Computed values

We ran PET-MAD-S 1.6 (machine-learned potential) on Ta2HfMoP4 in P3m1 and found that its elastic constant C44 is 152.6 GPa, its Poisson's ratio (Hill average) is 0.219, its longitudinal speed of sound in a polycrystal is 5.514 km/s, its transverse speed of sound in a polycrystal is 3.306 km/s and its elastic Debye temperature is 433.4 K.
We ran PET-MAD-S 1.6 (machine-learned potential) on KCdTlCl6 in P312 and found that its elastic constant C44 is 7.48 GPa, its Poisson's ratio (Hill average) is 0.318, its longitudinal speed of sound in a polycrystal is 2.649 km/s, its transverse speed of sound in a polycrystal is 1.369 km/s and its elastic Debye temperature is 146.0 K.
When Sr2ZnSe2F2 in P-4m2 is calculated with SevenNet-l3i5 (machine-learned potential), the elastic constant C44 is 27.59 GPa, the Poisson's ratio (Hill average) is 0.287, the longitudinal speed of sound in a polycrystal is 4.256 km/s, the transverse speed of sound in a polycrystal is 2.326 km/s and the elastic Debye temperature is 278.2 K.
When Ti4ZrV3C4 in R3m is calculated with PET-OMAD-S (machine-learned potential), the elastic constant C44 is 56.88 GPa, the Poisson's ratio (Hill average) is 0.337, the longitudinal speed of sound in a polycrystal is 6.525 km/s, the transverse speed of sound in a polycrystal is 3.237 km/s and the elastic Debye temperature is 465.3 K.
When Zn5S4Te in R3m is calculated with SevenNet-0+D3(BJ) (machine-learned potential), the elastic constant C44 is 15.63 GPa, the Poisson's ratio (Hill average) is 0.365, the longitudinal speed of sound in a polycrystal is 4.564 km/s, the transverse speed of sound in a polycrystal is 2.106 km/s and the elastic Debye temperature is 255.5 K.
When Au3TaSe4 in P-43m is calculated with HSE06, the elastic constant C44 is 13.67 GPa, the Poisson's ratio (Hill average) is 0.271, the longitudinal speed of sound in a polycrystal is 2.605 km/s, the transverse speed of sound in a polycrystal is 1.459 km/s and the elastic Debye temperature is 158.1 K.
We ran PET-MAD-S 1.6 (machine-learned potential) on NbW3Ti2C3 in P3m1 and found that its elastic constant C44 is 64.02 GPa, its Poisson's ratio (Hill average) is 0.323, its longitudinal speed of sound in a polycrystal is 5.638 km/s, its transverse speed of sound in a polycrystal is 2.880 km/s and its elastic Debye temperature is 411.7 K.
We ran PET-OMAD-S (machine-learned potential) on ZnHg5Se4Te2 in P3m1 and found that its elastic constant C44 is 11.86 GPa, its Poisson's ratio (Hill average) is 0.371, its longitudinal speed of sound in a polycrystal is 2.898 km/s, its transverse speed of sound in a polycrystal is 1.313 km/s and its elastic Debye temperature is 142.5 K.
When LuRuIn5 in P4/mmm is calculated with PET-MAD-S 1.6 (machine-learned potential), the elastic constant C44 is 43.30 GPa, the Poisson's ratio (Hill average) is 0.290, the longitudinal speed of sound in a polycrystal is 3.752 km/s, the transverse speed of sound in a polycrystal is 2.039 km/s and the elastic Debye temperature is 240.7 K.
We ran PET-OMAD-S (machine-learned potential) on LaCu4Ag2 in I4/mmm and found that its elastic constant C44 is 16.62 GPa, its Poisson's ratio (Hill average) is 0.371, its longitudinal speed of sound in a polycrystal is 3.916 km/s, its transverse speed of sound in a polycrystal is 1.776 km/s and its elastic Debye temperature is 235.6 K.
When BaCdAsH in P4/nmm is calculated with PET-MAD-S 1.6 (machine-learned potential), the elastic constant C44 is 27.10 GPa, the Poisson's ratio (Hill average) is 0.226, the longitudinal speed of sound in a polycrystal is 3.480 km/s, the transverse speed of sound in a polycrystal is 2.070 km/s and the elastic Debye temperature is 238.8 K.
When Cd2HgZnTe4 in P-4m2 is calculated with PET-OMAD-S (machine-learned potential), the elastic constant C44 is 21.72 GPa, the Poisson's ratio (Hill average) is 0.340, the longitudinal speed of sound in a polycrystal is 3.130 km/s, the transverse speed of sound in a polycrystal is 1.541 km/s and the elastic Debye temperature is 161.1 K.
When WCuNi2 in I-4m2 is calculated with PET-OMat-S (machine-learned potential), the elastic constant C44 is 114.7 GPa, the Poisson's ratio (Hill average) is 0.364, the longitudinal speed of sound in a polycrystal is 4.982 km/s, the transverse speed of sound in a polycrystal is 2.307 km/s and the elastic Debye temperature is 335.9 K.
We ran PET-MAD-S 1.6 (machine-learned potential) on CaZnGa3 in I-4m2 and found that its elastic constant C44 is 24.31 GPa, its Poisson's ratio (Hill average) is 0.278, its longitudinal speed of sound in a polycrystal is 4.286 km/s, its transverse speed of sound in a polycrystal is 2.378 km/s and its elastic Debye temperature is 294.8 K.
When SnGeSeTe in P4mm is calculated with SOGGA11, the elastic constant C44 is 8.87 GPa and the Poisson's ratio (Hill average) is 0.272.
When Al2SnTe in I-42d is calculated with PET-MAD-S 1.6 (machine-learned potential), the elastic constant C44 is 34.47 GPa, the Poisson's ratio (Hill average) is 0.235, the longitudinal speed of sound in a polycrystal is 4.278 km/s, the transverse speed of sound in a polycrystal is 2.517 km/s and the elastic Debye temperature is 266.7 K.